Simulation summary

With r2SCAN ΔSCF on r2SCAN+rVV10 geometries, we obtain for a C atom (in C9H24HfN3; bonded to 3 H and C; one of 3 alike) of the adsorbed product of the step O-H* + Hf(NEtMe)4 → O-Hf(NEtMe)3* + HNEtMe on OH/H-terminated Si(100)-(2×1) (one of each per dimer, all OH on the same side of the dimer row) (coverage 0.85 per nm²) (remark: not checked against measurements; the product may have lower forms) a BE(C 1s) − BE(C 1s of C bonded to 3 H and one C in Hf(NEtMe)4 gas) of -0.75 eV, an initial-state part of the C 1s shift (relative to C bonded to 3 H and C in gaseous Hf(NEtMe)4) of 0.40 eV and a final-state (screening) part of the C 1s shift (relative to C bonded to 3 H and C in gaseous Hf(NEtMe)4) of -1.15 eV.
Calculations on a C atom (bonded to H, 2 C and Zr; one of 5 alike) of intact adsorbed ZrCp(NMe2)3 on clean Rh(111) surface (coverage 1.01 per nm²) with r2SCAN ΔSCF on r2SCAN+rVV10 geometries (remark: not checked against measurements; the hole is probably overscreened in this small cell; a charge-transfer final state, so the main line may lie higher) yield a core-level C 1s binding-energy shift (relative to C bonded to H, 2 C and Zr in gaseous ZrCp(NMe2)3, after adding the adsorbate-free surface's work function) of 0.33 eV and a final-state (screening) part of the C 1s shift (relative to C bonded to H, 2 C and Zr in gaseous ZrCp(NMe2)3, after adding the adsorbate-free surface's work function) of -1.54 eV.
With r2SCAN ΔSCF on r2SCAN+rVV10 geometries, we obtain for a C atom (in CHCl3MoO2; bonded to H and 2 O) of the adsorbed product of the step O-MoCl4* + HCOOH → O-MoCl3(O2CH)* + HCl (earlier: MoCl5 binds at O-H and loses Cl as HCl) on hydroxylated α-cristobalite SiO2(101) (single silanols, 4.9 OH/nm²) (coverage 0.61 per nm²) (remark: not checked against measurements; the product may have lower forms; less sure, as electrons probably drifted into a level that the hole pulls down) an EB(C 1s) − EB(C 1s of gaseous HCOOH, site bonded to H and 2 O) of -0.85 eV and a final-state (screening) part of the C 1s shift (relative to C bonded to H and 2 O in gaseous HCOOH) of -2.13 eV.
With r2SCAN ΔSCF on r2SCAN+rVV10 geometries, we obtain for a C atom (bonded to 3 H and C) of intact adsorbed EtSH on amorphous Al2O3 with a surface OH density of 7.2 nm⁻² (coverage 0.90 per nm²) (remark: not checked against measurements; one small patch, and a learned potential made the glass; the surface is metastable, as it has a lower form) a C 1s XPS chemical shift from C bound to 3 H and one C in gas-phase CH3CH2SH of -0.65 eV, an initial-state part of the C 1s shift (relative to C bonded to 3 H and C in gaseous EtSH) of 0.29 eV and a final-state (screening) part of the C 1s shift (relative to C bonded to 3 H and C in gaseous EtSH) of -0.94 eV.
With PBEsol ΔSCF on r2SCAN+rVV10 geometries, we obtain for a C atom (bonded to O and 2 C, and to O of the surface) of intact adsorbed hexafluoroacetylacetone (enol) on hydroxylated (-111) face of monoclinic-phase HfO2 bearing 2.3 terminal and 2.3 bridging OH groups per square nanometer (coverage 0.76 per nm²) (remark: not checked against measurements; at best metastable, as a reacted form is lower; a bond of the surface opens) a C 1s core-level shift vs. gas-phase hexafluoroacetylacetone (reference C bonded to O and 2 C, 1.31, 1.36 and 1.52 Å from its non-H neighbours) of -0.25 eV.
With PBEsol ΔSCF on r2SCAN+rVV10 geometries, we obtain for a C atom (bonded to H, 2 C and Mg, and to Ir of the surface) of intact adsorbed MgCp2 on Ir(111)-(2×2) with 0.25 ML of O in fcc sites (coverage 0.98 per nm²) (remark: not checked against measurements; partly dissociated, with a bond stretched by over 18%) a core-level C 1s binding-energy shift (relative to C bonded to H, 2 C and Mg in gaseous MgCp2, after adding the adsorbate-free surface's work function) of -0.25 eV.
With r2SCAN ΔSCF on r2SCAN+rVV10 geometries, we obtain for a C atom (in C8H10ORu; bonded to H, 2 C and Ru; one of 5 alike) of reacted RuCpEt(CO)2 (split into C8H10ORu (on Ru) and CO (on Ru)) on clean Ru(0001) surface (coverage 0.99 per nm²) (remark: not checked against measurements; other products may be lower; a charge-transfer final state, so the main line may lie higher) a core-level C 1s binding-energy shift (relative to C bonded to H, 2 C and Ru in gaseous RuCpEt(CO)2, after adding the adsorbate-free surface's work function) of -1.01 eV and a final-state (screening) part of the C 1s shift (relative to C bonded to H, 2 C and Ru in gaseous RuCpEt(CO)2, after adding the adsorbate-free surface's work function) of -1.93 eV.
Calculations on a C atom (bonded to 4 Si at 1.85 to 1.97 Å; 3.7 Å from the defect's centre; 3.9 Å into the 4H-SiC from the interface at the Si face (0001) of 4H-SiC) at interstitial H (charge -1; 2.5 Å into the 4H-SiC from the interface at the Si face (0001) of 4H-SiC) in a stack of nitrided SiO2/4H-SiC (polar faces) with PBEsol ΔSCF on HSE06 geometries (remark: atoms' shifts narrowly missed their lab check; one small model of the interface) yield a C 1s XPS chemical shift from the mean binding energy in the defect-free 4H-SiC interior of -0.77 eV, an initial-state component of the C 1s binding-energy shift, referenced to the average peak position inside pristine 4H-SiC of -0.77 eV and a final-state contribution to the C 1s core-level shift relative to the mean line inside defect-free 4H-SiC of 0.00 eV.
Calculations on a C atom (in C5MoO5; bonded to O and Mo, and to 3 W of the surface; C-O 1.39 Å, C-Mo 2.22 Å, C-surface W 2.12 to 2.23 Å) of the adsorbed product of the step Mo(CO)6 → Mo(CO)5* + CO* on bare W(110) (coverage 0.88 per nm²) with RPBE ΔSCF on r2SCAN+rVV10 geometries (remark: not checked against measurements; the product may have lower forms) yield a chemical shift ΔEb of the C 1s photoelectron line after adding the work function of the surface without adsorbates, taking C attached to O and Mo in gas-phase Mo hexacarbonyl as zero of -4.10 eV.
With HSE06 ΔSCF on r2SCAN+rVV10 geometries, we obtain for a C atom (bonded to 3 H and C; C-C 1.52 Å) of intact adsorbed SiH3(NiPr2) on pristine am-InGaZnO4 surface (coverage 0.86 per nm²) (remark: not checked against measurements; one small patch, and a learned potential made the glass; partly dissociated, with a bond stretched by over 18%; at best metastable, as a reacted form is lower; a bond of the surface opens) a ΔEB(C 1s) relative to C coordinated by 3 H and one C in SiH3(NiPr2) gas of 0.91 eV.
Calculations on a C atom (bonded to 3 H and C) of intact adsorbed EtI on Mo(110) surface with a 1/2 ML (2×1) oxygen overlayer in threefold sites (coverage 0.89 per nm²) with PBEsol ΔSCF on r2SCAN+rVV10 geometries (remark: not checked against measurements) yield a core-level C 1s binding-energy shift (relative to C bonded to 3 H and C in gaseous EtI, after adding the adsorbate-free surface's work function) of -0.98 eV.
With RPBE ΔSCF on r2SCAN+rVV10 geometries, we obtain for a C atom (bonded to O and 2 C, and to Ru of the surface; one of 2 alike) of intact adsorbed hexafluoroacetylacetone (enol) on bare (110) face of RuAl (coverage 1.00 per nm²) (remark: not checked against measurements) a core-level C 1s binding-energy shift (relative to C bonded to O and 2 C in gaseous Hhfac, 1.31, 1.36 and 1.52 Å from its heavy neighbours, after adding the adsorbate-free surface's work function) of -3.68 eV.
Calculations on a C atom (bonded to 2 C and O, and to N of the surface) of intact adsorbed acetylacetone (enol) on clean β-Si3N4(0001) surface (coverage 0.67 per nm²) with r2SCAN ΔSCF on r2SCAN+rVV10 geometries (remark: not checked against measurements; the surface is metastable, as it has a lower form; at best metastable, as a reacted form is lower) yield a C 1s CLS (ref. C in gas-phase acacH, bonded to O and 2 C, heavy-neighbour distances 1.31, 1.38 and 1.49 Å) of 0.94 eV, an initial-state part of the C 1s shift (relative to C bonded to O and 2 C in gaseous Hacac, 1.31, 1.38 and 1.49 Å from its heavy neighbours) of 2.25 eV and a final-state (screening) part of the C 1s shift (relative to C bonded to O and 2 C in gaseous Hacac, 1.31, 1.38 and 1.49 Å from its heavy neighbours) of -1.31 eV.
With r2SCAN ΔSCF on r2SCAN+rVV10 geometries, we obtain for a C atom (in CH3O2S; bonded to 3 H and S) of reacted MeSO3H (split into CH3O2S (on Ti) and OH (on Ti)) on bare (100) face of TiN (coverage 0.86 per nm²) (remark: not checked against measurements; other products may be lower; the hole is probably overscreened in this small cell) a core-level C 1s binding-energy shift (relative to C bonded to 3 H and S in gaseous MeSO3H, after adding the adsorbate-free surface's work function) of -3.33 eV and a final-state (screening) part of the C 1s shift (relative to C bonded to 3 H and S in gaseous MeSO3H, after adding the adsorbate-free surface's work function) of -2.21 eV.